Computed values

When Pb6SnTe7 (space group R-3m) is calculated with HISS, the computed electronic band gap is 1.10 eV.